Task: estimate the DFT-r2SCAN result for a free-standing (110) slab, 0.42 nm thick, of cubic OsSi (Pm-3m, #221) (2-atomic-layer film with current flowing along [001] at 300 K) (remark: not checked against measurements).
Answer: Sharvin conductance per unit width 5.76 G₀/nm, ballistic conductance normalised to cross-sectional area 1.07 ×10¹⁵ S/m², area-normalized ballistic conductance relative to bulk 2.47 and σ/σ_bulk (same constant τ) 1.00

Q: What does PBEsol on rescaled r²SCAN geometries give for a free-standing (110) slab, 1.88 nm thick, of cubic PtAl2 (Fm-3m, #225) (9-atomic-layer film with current flowing along [1-10] at 300 K) (remark: not checked against measurements)?
A: The Sharvin conductance per unit width is 16.0 G₀/nm, the ballistic conductance normalised to cross-sectional area is 0.660 ×10¹⁵ S/m², the area-normalized ballistic conductance relative to bulk is 0.742 and the σ/σ_bulk (same constant τ) is 0.569.

Q: What does PBEsol on rescaled r²SCAN geometries give for a free-standing (001) slab, 1.07 nm thick, of orthorhombic TiSi2 (Cmcm, #63) (6-atomic-layer film with current flowing along [100] at 300 K) (remark: not checked against measurements)?
A: The ballistic conductance per width G/W at -0.2 eV relative to the Fermi level is 6.82 G₀/nm, the ballistic conductance per width G/W at -0.1 eV relative to the Fermi level is 6.26 G₀/nm, the ballistic conductance per width G/W at +0.1 eV relative to the Fermi level is 4.55 G₀/nm and the ballistic conductance per width G/W at +0.2 eV relative to the Fermi level is 4.60 G₀/nm.

Q: What does RPBE on rescaled r²SCAN geometries give for a free-standing (0001) slab, 1.3 nm thick, of hexagonal TaN (P-6m2, #187) (conduction along [1-100] at 300 K, ordered array of 6.7 nitrogen adatoms per nm² on the upper face of 9 atomic layers ending in tantalum on both sides) (remark: not checked against measurements; a slightly lower magnetic state may exist)?
A: The ballistic conductance per width G/W at -0.2 eV relative to the Fermi level is 8.31 G₀/nm, the ballistic conductance per width G/W at -0.1 eV relative to the Fermi level is 7.94 G₀/nm, the ballistic conductance per width G/W at +0.1 eV relative to the Fermi level is 6.28 G₀/nm and the ballistic conductance per width G/W at +0.2 eV relative to the Fermi level is 5.78 G₀/nm.

Q: What does RPBE on rescaled r²SCAN geometries give for a free-standing 2.97 nm thick (112) film of Al3Ti (I4/mmm) (D022 structure, 13 atomic layers, 300 K, current along [11-1]) (remark: not checked against measurements; functionals differ widely on its moments)?
A: The ballistic conductance per width G/W at -0.2 eV relative to the Fermi level is 16.6 G₀/nm, the ballistic conductance per width G/W at -0.1 eV relative to the Fermi level is 14.8 G₀/nm, the ballistic conductance per width G/W at +0.1 eV relative to the Fermi level is 12.9 G₀/nm and the ballistic conductance per width G/W at +0.2 eV relative to the Fermi level is 12.0 G₀/nm.

Q: What does PBEsol on rescaled r²SCAN geometries give for a free-standing (100) slab, 0.2 nm thick, of cubic Nb3Al (Pm-3n, #223) (1-atomic-layer film, top and bottom Al/Nb-terminated, 300 K, current along whichever in-plane ⟨100⟩ axis conducts less) (remark: not checked against measurements; functionals differ widely on its moments)?
A: The ballistic conductance per width G/W at -0.2 eV relative to the Fermi level is 2.63 G₀/nm, the ballistic conductance per width G/W at -0.1 eV relative to the Fermi level is 1.86 G₀/nm, the ballistic conductance per width G/W at +0.1 eV relative to the Fermi level is 2.02 G₀/nm and the ballistic conductance per width G/W at +0.2 eV relative to the Fermi level is 3.12 G₀/nm.

Task: estimate the r²SCAN on rescaled PBEsol geometries result for a free-standing (111) slab, 1.13 nm thick, of cubic Pt (Fm-3m, #225) (5 layers of atoms, upper face decorated with ordered chlorine adatoms (7.5 nm⁻²), J ∥ [10-1], T = 300 K) (remark: not checked against measurements; the adsorbed atoms are so close that they probably repel and overlap).
Answer: Sharvin conductance per unit width 20.2 G₀/nm, ballistic conductance normalised to cross-sectional area 1.38 ×10¹⁵ S/m², area-normalized ballistic conductance relative to bulk 0.677, σ/σ_bulk (same constant τ) 0.405 and fraction of the adsorbate-free film's ballistic conductance along the same lattice direction 0.744

Q: What does RPBE on rescaled r²SCAN geometries give for a free-standing (10-10) slab, 2.84 nm thick, of trigonal Ni2Al3 (P-3m1, #164) (25 atomic planes, both outermost planes Al, [0001] transport at 300 K) (remark: not checked against measurements)?
A: The Sharvin conductance per unit width is 13.2 G₀/nm, the ballistic conductance normalised to cross-sectional area is 0.354 ×10¹⁵ S/m², the area-normalized ballistic conductance relative to bulk is 0.788 and the σ/σ_bulk (same constant τ) is 0.696.

Q: What does DFT-PBEsol give for a free-standing 0.69 nm thick (100) film of Ni (Fm-3m) (4 atomic layers, 300 K, current along [001]) (remark: not checked against measurements)?
A: The Sharvin conductance per unit width is 14.7 G₀/nm, the ballistic conductance normalised to cross-sectional area is 1.64 ×10¹⁵ S/m², the area-normalized ballistic conductance relative to bulk is 0.847, the σ/σ_bulk (same constant τ) is 0.820 and the majority-spin ballistic conductance fraction G_maj/(G_maj + G_min) is 30 %.

Q: What does PBEsol + non-self-consistent spin-orbit coupling on rescaled r²SCAN geometries give for a free-standing 3.08 nm thick (001) film of Pt2Si (I4/mmm) (21 atomic layers, both faces Si-terminated, 300 K, current along [010]) (remark: not checked against measurements)?
A: The ballistic conductance per width G/W at -0.2 eV relative to the Fermi level is 14.8 G₀/nm, the ballistic conductance per width G/W at -0.1 eV relative to the Fermi level is 15.4 G₀/nm, the ballistic conductance per width G/W at +0.1 eV relative to the Fermi level is 13.7 G₀/nm and the ballistic conductance per width G/W at +0.2 eV relative to the Fermi level is 14.3 G₀/nm.

Task: estimate the PBEsol on rescaled r²SCAN geometries result for a free-standing (111) slab, 1.93 nm thick, of cubic TaC (Fm-3m, #225) (15 atomic planes, both outermost planes Ta, [1-21] transport at 300 K) (remark: not checked against measurements).
Answer: Sharvin conductance per unit width 13.9 G₀/nm, ballistic conductance normalised to cross-sectional area 0.558 ×10¹⁵ S/m², area-normalized ballistic conductance relative to bulk 0.500 and σ/σ_bulk (same constant τ) 0.274

Task: estimate the RPBE on rescaled r²SCAN geometries result for a free-standing (0001) slab, 1.28 nm thick, of hexagonal WC (P-6m2, #187) (conduction along [11-20] at 300 K, ordered array of 6.8 chlorine adatoms per nm² on the upper face of 9 atomic layers ending in tungsten on both sides) (remark: not checked against measurements; the adsorbed atoms are so close that they probably repel and overlap).
Answer: ballistic conductance per width G/W at -0.2 eV relative to the Fermi level 5.48 G₀/nm, ballistic conductance per width G/W at -0.1 eV relative to the Fermi level 5.52 G₀/nm, ballistic conductance per width G/W at +0.1 eV relative to the Fermi level 5.76 G₀/nm and ballistic conductance per width G/W at +0.2 eV relative to the Fermi level 6.32 G₀/nm

Q: What does DFT-r2SCAN give for a free-standing (112) slab, 1.13 nm thick, of tetragonal NbAs (I4_1md, #109) (asymmetric slab of 10 atomic layers, ordered O adlayer of 3.2 atoms/nm² on the Nb-terminated top surface, T = 300 K, transport along [11-1]) (remark: not checked against measurements; magnetic here, unlike the bulk, perhaps spuriously; functionals differ widely on its moments; very sensitive to the Fermi level)?
A: The ballistic conductance per width G/W at -0.2 eV relative to the Fermi level is 1.97 G₀/nm, the ballistic conductance per width G/W at -0.1 eV relative to the Fermi level is 1.15 G₀/nm, the ballistic conductance per width G/W at +0.1 eV relative to the Fermi level is 1.28 G₀/nm and the ballistic conductance per width G/W at +0.2 eV relative to the Fermi level is 2.04 G₀/nm.

Q: What does DFT-r2SCAN give for a free-standing (111) slab, 3.04 nm thick, of cubic ZrN (Fm-3m, #225) (23 atomic planes, both outermost planes Zr, [10-1] transport at 300 K) (remark: not checked against measurements; magnetic here, unlike the bulk, perhaps spuriously; functionals differ widely on its moments)?
A: The Sharvin conductance per unit width is 24.3 G₀/nm, the ballistic conductance normalised to cross-sectional area is 0.619 ×10¹⁵ S/m², the area-normalized ballistic conductance relative to bulk is 0.549, the σ/σ_bulk (same constant τ) is 0.324 and the ballistic conductance fraction max(G↑, G↓)/(G↑ + G↓) is 50 %.

Q: What does PBEsol on rescaled r²SCAN geometries give for a free-standing (101) slab, 1.12 nm thick, of tetragonal CuAl2 (I4/mcm, #140) (conduction along [1-1-1] at 300 K, slab of 18 atomic layers cleaved to leave Al 0.34 Å above the underlying Cu plane on each face, ordered array of 4.3 F adatoms per nm² on the upper face) (remark: not checked against measurements)?
A: The Sharvin conductance per unit width is 6.74 G₀/nm, the ballistic conductance normalised to cross-sectional area is 0.464 ×10¹⁵ S/m², the area-normalized ballistic conductance relative to bulk is 0.472 and the σ/σ_bulk (same constant τ) is 0.288.

Task: estimate the RPBE on rescaled r²SCAN geometries result for a free-standing (110) slab, 0.48 nm thick, of orthorhombic ZrSi2 (Cmcm, #63) (8-layer slab, Si-terminated on both sides, outermost Si–Si interlayer spacing 0.37 Å before relaxation, transport along [001] at 300 K) (remark: not checked against measurements; partly reconstructed from the ideal cut).
Answer: ballistic conductance per width G/W at -0.2 eV relative to the Fermi level 2.82 G₀/nm, ballistic conductance per width G/W at -0.1 eV relative to the Fermi level 3.17 G₀/nm, ballistic conductance per width G/W at +0.1 eV relative to the Fermi level 3.29 G₀/nm and ballistic conductance per width G/W at +0.2 eV relative to the Fermi level 3.31 G₀/nm